Relaxed structures from a DFT study of interstitial O near the interface of amorphous HfO2 on amorphous In2O3

They can include metastable forms and reference structures, such as a clean host or a free molecule. Learned potentials proposed many of the starting structures, and made any amorphous part.

A periodic cell (Hf80In104O317, charge -2), relaxed in HSE06:
501
Lattice="11 11 0 -11 11 0 0 0 26.2338" pbc="T T T"
O -0.119 20.513 0.025
O -0.112 9.509 0.054
Hf 7.715 8.154 0.237
Hf -5.448 5.538 0.34
Hf 5.522 5.553 0.336
O -1.481 7.198 0.329
Hf -3.277 8.142 0.253
O -5.212 9.492 0.311
O 5.811 9.488 0.27
O -1.483 18.188 0.302
O -0.005 4.555 0.395
O -0.008 15.545 0.395
O 3.851 17.476 0.541
In 1.778 5.707 0.627
O 3.845 6.518 0.572
In -1.161 11.247 0.648
In 9.835 11.245 0.636
O -9.95 11.871 0.573
O 1.055 11.857 0.594
In 1.775 16.69 0.585
O 7.739 11.862 0.737
O -3.262 11.858 0.759
O 2.716 3.695 1.003
O 2.707 14.688 1
O -8.259 9.723 1.107
O 2.777 9.704 1.128
In 0.759 2.916 1.421
In -6.763 8.332 1.375
In -5.272 11.381 1.414
In 5.729 11.375 1.386
In 0.754 13.915 1.442
In 4.312 8.347 1.473
O -4.512 7.16 1.628
O -7.221 12.309 1.618
O 3.782 12.305 1.604
O 6.471 7.214 1.661
O 8.654 9.344 1.698
O -2.357 9.356 1.72
O -1.098 1.976 1.91
In -0.283 8.349 1.942
O -1.1 12.971 1.931
In -0.29 19.33 1.913
In -3.05 13.888 2.048
In 7.943 13.874 2.031
O 1.48 7.236 2.123
O 5.577 15.642 2.112
O -5.435 15.667 2.112
O 1.481 18.231 2.079
In -8.893 11.177 2.455
In 2.116 11.169 2.466
O 6.113 13.047 2.621
O -4.886 13.072 2.628
In -6.796 14.115 2.692
In 4.187 14.123 2.678
O 0.992 4.735 2.881
O 0.988 15.745 2.891
O -2.706 4.74 2.971
O -2.703 15.766 2.959
O 0.229 10.159 3.109
O 0.227 21.156 3.068
O 5.641 10.202 3.191
O 1.345 1.961 3.296
O -5.349 10.27 3.277
O 1.352 12.961 3.309
In -4.414 5.946 3.422
O -6.812 7.641 3.359
In 7.47 9.208 3.353
In -3.519 9.267 3.387
In -4.417 16.933 3.44
O 4.207 7.624 3.45
In -0.835 5.338 3.611
In -0.839 16.337 3.649
In 2.371 6.504 3.828
O -0.954 7.433 3.759
In 2.357 17.483 3.786
O -0.957 18.441 3.76
In -0.723 1.478 3.94
In -0.724 12.473 3.959
O -2.76 13.064 4.117
O 8.252 13.058 4.094
O 3.483 4.552 4.159
O 3.47 15.598 4.152
O -3.797 7.604 4.46
O 7.197 7.581 4.5
O -8.331 10.592 4.513
O 2.675 10.585 4.51
In 6.321 11.997 4.534
In 1.585 3.628 4.642
In -4.667 12.017 4.578
O -6.652 13.06 4.646
O 4.3 13.122 4.596
In 1.581 14.635 4.656
O -0.556 3.446 4.804
O -0.564 14.444 4.783
In -6.79 9.102 4.859
In 4.252 9.119 4.948
O 7.92 10.491 4.891
O -3.125 10.496 4.993
In 0.795 20.595 5.031
In 0.812 9.636 5.097
O 2.23 19.056 5.294
O -4.591 5.065 5.383
O 2.259 8.08 5.36
O -4.581 16.024 5.405
In -2.716 3.6 5.53
O 1.271 5.61 5.549
In -2.028 7.512 5.638
In -2.694 14.577 5.596
O 1.249 16.601 5.567
O -0.295 0.465 5.674
O -1.782 5.485 5.658
O -0.327 11.468 5.701
O -1.767 16.479 5.708
In -2.032 18.503 5.661
In -6.218 14.769 5.81
In 4.79 14.79 5.785
O 5.108 10.867 6.04
In -7.809 11.912 6.133
In 3.197 11.938 6.087
O -5.933 10.75 6.189
O -4.325 13.403 6.243
O 6.658 13.453 6.171
O 1.798 2.549 6.405
O 1.788 13.557 6.425
O -0.634 19.885 6.448
O -0.651 8.897 6.474
O -6.37 7.98 6.622
In 9.002 10.535 6.621
O 4.72 8.069 6.731
In -2.036 10.537 6.713
In -0.243 4.904 6.967
In 2.599 6.741 7.011
In -0.224 15.905 7.044
In 2.599 17.728 6.985
In -4.993 6.381 7.13
In 6.02 6.371 7.133
O 4.163 5.288 7.167
O -3.39 7.839 7.176
O 7.631 7.855 7.242
O 4.185 16.26 7.206
O -1.369 3.095 7.442
O -6.807 13.408 7.444
O 4.208 13.398 7.406
O -1.368 14.069 7.406
In 0.326 1.557 7.517
O 1.868 10.886 7.539
In 0.328 12.547 7.543
O -9.11 10.918 7.597
In 5.967 12.325 7.746
In -5.35 9.378 7.909
In -5.039 12.374 7.873
O 7.428 10.789 7.978
O 1.549 4.981 8.111
In 5.87 9.263 8.148
O -3.641 10.747 8.122
O 1.604 16.014 8.124
O -0.941 6.397 8.283
O -0.874 17.404 8.348
O -0.893 11.077 8.406
O 10.137 11.054 8.372
In 2.953 14.573 8.539
O -3.656 16.062 8.535
In 2.937 3.59 8.579
O -3.763 5.113 8.589
O 1.624 7.661 8.561
In 0.333 9.262 8.592
O 1.685 18.674 8.566
In 0.355 20.225 8.588
O 4.674 10.932 8.852
O -6.35 11.003 9.011
In -2.741 7.109 9.056
O 5.94 7.397 9.131
O -5.077 7.676 9.073
In -2.693 18.051 9.105
O 1.469 2.147 9.345
In -2.323 3.466 9.348
In -2.265 14.41 9.341
O 1.554 13.097 9.355
In 2.669 11.269 9.534
O 6.607 13.294 9.518
In -8.379 11.335 9.616
O -4.442 13.374 9.593
In 0.657 6.014 9.671
O -1.481 8.875 9.717
In 0.74 17.007 9.747
O -1.44 19.807 9.693
O -0.449 15.207 9.863
O -0.583 4.328 10.035
In 8.643 10.741 9.952
O 4.088 4.237 10.113
In -2.472 10.755 10.084
In 5.997 15.364 10.139
In -4.917 15.5 10.124
O 4.011 15.068 10.203
O 6.635 9.809 10.371
O -9.654 9.94 10.412
O 1.401 9.893 10.378
O -1.711 1.747 10.611
O -1.756 12.697 10.594
In 5.656 11.643 10.705
O -4.516 10.023 10.889
In -5.497 11.927 10.878
In 0.297 2.788 11.079
O -3.051 7.219 11.108
In -5.415 7.912 11.111
In 0.497 13.915 11.134
In 5.715 7.867 11.178
O -3.118 15.21 11.226
O -3.082 18.192 11.184
O 3.509 18.362 11.231
O -3.223 4.191 11.296
O 3.582 7.374 11.283
O 3.713 11.879 11.264
O -7.475 12.205 11.338
O 0.439 7.095 11.401
O 0.398 18.136 11.437
O 1.691 4.636 11.493
O 1.656 15.815 11.5
O -5.304 5.808 11.633
O 5.761 5.796 11.764
In -1.34 8.239 11.789
In 1.975 8.541 11.841
In -1.372 19.211 11.829
In 1.936 19.545 11.838
In 3.667 5.352 11.931
O 8.913 10.21 12.045
In 3.648 16.363 12.003
O -2.195 10.151 12.247
O 6.734 12.006 12.379
In -2.672 13.533 12.375
In 8.199 13.527 12.428
O -4.303 12.249 12.493
O 0.875 1.513 12.712
In -3.447 5.918 12.709
In 0.202 5.404 12.814
O 1.235 12.8 12.757
O -0.74 14.671 12.792
In -3.292 16.709 12.783
O -0.795 3.609 12.86
In 3.291 13.019 12.922
In 0.228 16.513 13.019
O -4.992 8.21 13.127
O 5.785 8.744 13.103
In -4.18 10.219 13.13
In -8.042 13.277 13.084
O 4.446 14.648 13.115
O -6.55 14.669 13.106
O 0.143 8.987 13.237
In 10.404 10.961 13.31
O 0.1 20.034 13.28
O -1.507 6.726 13.358
In 7.194 10.224 13.376
O -1.526 17.732 13.412
O -8.021 9.049 13.51
O 3.052 8.994 13.56
In -0.958 10.684 13.847
O 9.198 12.525 14.002
O -1.647 12.63 13.978
O 3.98 6.051 14.135
O 7.096 14.334 14.135
O -3.693 14.647 14.063
O 1.607 3.829 14.199
O 4.054 17.029 14.16
O 1.489 15.152 14.277
O -5.824 10.285 14.365
O 0.875 6.334 14.549
Hf 0.231 13.636 14.537
O -4.342 17.109 14.548
Hf 0.089 2.602 14.599
O 3.702 11.905 14.597
O -4.087 5.859 14.662
Hf 4.519 8.049 14.673
Hf -6.446 8.294 14.702
O 8.704 9.313 14.717
O 0.801 17.574 14.749
In 2.199 10.374 14.795
In -8.789 10.471 14.781
O -7.641 12.2 14.768
Hf -5.58 15.347 14.761
Hf 5.382 15.339 14.821
Hf -0.508 7.761 14.996
O -2.008 9.248 15.049
O 0.411 0.533 15.132
O 0.531 11.51 15.066
Hf -0.56 19.064 15.146
O 6.867 11.359 15.186
O -3.828 11.502 15.28
Hf 2.456 5.455 15.5
Hf 2.45 16.57 15.501
O -1.354 3.612 15.63
Hf 7.909 13.212 15.63
Hf -2.976 13.338 15.559
O -1.208 14.715 15.62
O 1.133 19.941 15.743
O 6.143 8.459 15.795
O 1.046 8.783 15.759
O 3.628 3.87 15.915
O 3.603 14.886 15.924
O -4.912 8.259 15.973
Hf -5.997 11.511 15.968
O 3.803 9.716 16.079
O -5.043 13.699 16.137
O -7.34 9.795 16.226
Hf 4.919 11.61 16.223
O 3.318 18.261 16.248
O -1.639 6.506 16.298
O 3.312 7.183 16.264
O 5.897 13.594 16.315
O -1.798 17.571 16.253
Hf -3.862 17.876 16.431
Hf -3.79 6.832 16.48
Hf 8.069 10.082 16.542
O 1.021 13.417 16.52
O 0.865 2.446 16.604
O 9.109 11.838 16.615
O -1.699 12.055 16.562
O -5.269 5.363 16.73
Hf -2.768 10.301 16.696
O -5.302 16.4 16.677
O -0.998 20.364 16.95
Hf -1.56 15.782 17.246
Hf -1.582 4.696 17.296
O 1.743 5.05 17.342
Hf 2.316 8.569 17.341
Hf 2.3 19.595 17.338
Hf 0.064 0.756 17.394
O -0.802 9.892 17.419
O -4.845 10.579 17.377
O -2.932 14.313 17.432
O 1.78 16.09 17.373
O -2.96 3.23 17.491
O 6.23 10.699 17.511
Hf 0.15 11.771 17.475
Hf 2.628 3.034 17.593
O -7.346 12.154 17.596
Hf 2.586 14.157 17.62
O 3.722 12.203 17.668
O 7.763 8.384 17.771
O -2.958 8.454 17.81
O 1.707 10.471 17.822
Hf -4.752 15.021 17.948
O -9.605 10.378 18.023
Hf 6.249 14.999 18.017
O 0.713 7.478 18.126
O 0.653 18.479 18.112
O -3.364 16.655 18.232
O -3.303 5.618 18.261
O -6.569 14.442 18.536
O 4.407 14.482 18.573
O -0.37 4.437 18.792
O 8.483 10.376 18.847
O -2.801 10.747 18.819
O -0.368 15.463 18.771
O 1.509 1.681 18.941
Hf -0.932 8.54 18.896
Hf -1.002 19.624 18.865
O -0.908 1.552 19.046
O 1.53 12.691 18.963
Hf -4.489 9.71 19.103
O -0.868 12.556 19.107
O 3.185 9.012 19.202
O -7.773 9.059 19.169
Hf 6.583 9.664 19.154
Hf 1.254 5.796 19.325
Hf -8.058 11.181 19.311
Hf 1.219 16.85 19.335
O -5.117 7.82 19.369
O 5.827 7.845 19.429
Hf 2.962 11.157 19.372
O 2.16 3.877 19.601
O 3.179 6.238 19.603
O 2.136 14.912 19.641
O 3.15 17.287 19.599
O 4.974 10.712 19.947
O -6.03 10.76 19.919
O -1.956 18.218 19.912
O -1.942 7.161 19.971
Hf 0.27 2.917 20.119
Hf 0.257 13.952 20.14
O -4.849 15.472 20.063
O 6.15 15.476 20.108
Hf -3.841 6.408 20.243
Hf -3.851 17.393 20.203
O -0.598 9.894 20.317
O -0.518 20.924 20.318
Hf 8.961 11.59 20.449
Hf -6.967 7.698 20.499
Hf 4.02 7.664 20.536
Hf -2.072 11.633 20.457
Hf -6.891 14.684 20.502
Hf 4.087 14.674 20.529
O 0.481 7.476 20.599
O 7.218 12.801 20.636
O 0.475 18.473 20.617
O -3.795 12.826 20.683
O -7.314 12.718 20.792
O 3.682 12.706 20.806
O -3.845 10.222 21.104
O 7.196 10.246 21.085
O 0.325 4.923 21.16
O 1.919 10.743 21.213
O -9.05 10.751 21.224
O 0.286 15.939 21.177
O -1.369 2.454 21.347
O -2.557 5.122 21.341
O -2.574 16.155 21.313
O -1.4 13.501 21.373
O 5.484 6.634 21.532
O -5.523 6.685 21.524
Hf -5.367 11.785 21.547
Hf 5.639 11.777 21.556
Hf 0.841 9.103 21.77
Hf -1.096 17.555 21.84
Hf 0.863 20.117 21.752
Hf -1.084 6.524 21.851
Hf -3.555 14.513 21.876
Hf 7.431 14.499 21.857
O 1.123 2.476 21.99
O 3.213 4.714 21.979
O 1.111 13.484 22
O 3.204 15.718 21.995
O -3.193 18.596 22.026
O 2.786 19.073 22.044
O -3.194 7.574 22.053
O 2.771 8.072 22.064
O -5.628 13.885 22.166
O 5.375 13.857 22.169
O -1.692 11.129 22.423
O 9.321 11.12 22.409
O -0.987 8.508 22.676
O -0.984 19.524 22.669
O -6.723 10.943 22.756
O 4.263 10.94 22.751
Hf -8.498 12.077 22.799
Hf 2.489 12.076 22.815
Hf -2.958 9.558 22.899
Hf 8.051 9.554 22.9
Hf 1.346 4.452 22.996
Hf 1.321 15.464 23.002
O -4.553 4.799 23.216
O 0.703 6.473 23.158
O -4.528 15.794 23.245
O 0.677 17.483 23.173
Hf -0.742 1.775 23.281
Hf -0.756 12.78 23.294
Hf -4.555 6.826 23.394
Hf 6.469 6.816 23.387
O -2.769 2.775 23.521
O 6.787 11.321 23.536
O -2.776 13.776 23.542
O 6.154 8.845 23.646
O -4.21 11.319 23.572
Hf -6.558 15.402 23.622
Hf 4.43 15.4 23.635
O -4.847 8.848 23.674
O -10.152 11.591 23.816
O 0.835 11.589 23.813
O -7.98 13.824 23.827
O 3.015 13.817 23.833
O 1.152 20.032 23.844
O 1.14 9.027 23.862
O -1.739 17.265 23.933
O -0.215 3.642 23.984
O -1.705 6.255 23.952
O 4.558 6.445 24.003
Hf 2.605 7.304 24.03
O -0.227 14.653 23.994
O 4.54 17.444 23.995
Hf 2.605 18.317 24.016
O 2.508 5.225 24.492
O 2.491 16.228 24.496
Hf -5.969 10.324 24.567
Hf 5.022 10.306 24.556
Hf -0.54 7.872 24.722
Hf -0.533 18.871 24.707
O -2.422 9.004 24.829
O 8.573 9.01 24.82
O -7.498 8.936 24.932
O 3.5 8.936 24.918
O -7.84 11.461 24.885
O 3.147 11.45 24.889
O -1.606 12.129 25.048
O 9.39 12.122 25.027
Hf -3.54 12.75 25.123
Hf 7.458 12.749 25.1
In -1.568 4.676 25.298
In -1.581 15.697 25.308
O -4.114 6.577 25.422
O -4.123 17.582 25.438
Hf -9.231 10.146 25.539
O -6.027 14.925 25.535
O 4.976 14.912 25.536
O 1.25 7.32 25.62
Hf 1.785 10.119 25.568
O 5.497 12.142 25.591
O -5.503 12.152 25.617
O 1.251 18.327 25.605
In -7.437 13.27 25.888
In 3.558 13.259 25.888
O -3.118 3.563 26.182
O -3.113 14.564 26.197
